{"compound": "reaction Co(tmeda)* → Co* + tmeda* on Co/Si-terminated CoSi(100)", "system": "tmeda: tetramethylethylenediamine", "method": "r2SCAN+rVV10//rev-vdW-DF2", "remark": "this method puts whole depositions too far uphill; the energy of spin polarization is rev-vdW-DF2's; the slab's lower magnetic state isn't used", "Δ_rE for separately adsorbed species [eV]": 0.51}
{"compound": "gas-phase protolysis WH2Cp2 + N2H4 → WH(NH2NH)Cp2 + H2", "method": "transition-state theory with Eckart tunneling on ωB97M-V//ωB97X-D3(BJ)", "remark": "this method missed its lab check on rates", "decadic logarithm of the fraction of reactive collisions in the infinite-pressure limit at 100 °C": -40.7, "decadic logarithm of the fraction of reactive collisions in the infinite-pressure limit at 200 °C": -33.1, "decadic logarithm of the fraction of reactive collisions in the infinite-pressure limit at 300 °C": -28.2, "decadic logarithm of the fraction of reactive collisions in the infinite-pressure limit at 400 °C": -24.6}